formula  symmetry  case  method  result
GaBP2  #156  +1% uniaxial deformation along [1-100]  PBEsol  total energy per atom referenced to zero strain 0.943 meV per atom; uniaxial stress σ (positive in tension) 1.975 GPa
NiSi2  Fm-3m  +2% biaxial strain in the (001) plane  GFN1-xTB (tight binding)  total energy per atom referenced to zero strain 0.028 meV per atom; average of the two in-plane principal stresses (tension taken as positive) 0.397 GPa
SnMgSe2  P63mc  +1.6% uniaxial strain along [1-100]  LDA  total energy per atom referenced to zero strain 0.537 meV per atom; uniaxial stress σ (positive in tension) 0.446 GPa
GaAl3P2Bi2  R3m  +0.75% biaxial strain in the (0001) plane  r2SCAN+SOC  total energy per atom referenced to zero strain 1.141 meV per atom; average of the two in-plane principal stresses (tension taken as positive) 0.930 GPa
Fr2NbOF5  I4mm  -4.5% uniaxial strain along [100], other dimensions held  r2SCAN  total energy per atom referenced to zero strain 3.509 meV per atom; uniaxial stress σ (positive in tension) -1.162 GPa
zinc-blende ZnTe  -  +4.5% shear, axes [110] and [001]  vdW-DF3-opt2  total energy per atom referenced to zero strain 5.601 meV per atom; stress in shear 1.383 GPa
PtRuO4  #65  (001) plane strained biaxially by +2.4%  SevenNet-0 (machine-learned potential)  total energy per atom referenced to zero strain 8.921 meV per atom; average of the two in-plane principal stresses (tension taken as positive) 5.472 GPa
strontium hafnium oxide  #63  (010) plane strained biaxially by +3%  r2SCAN  total energy per atom referenced to zero strain 22.88 meV per atom; average of the two in-plane principal stresses (tension taken as positive) 8.872 GPa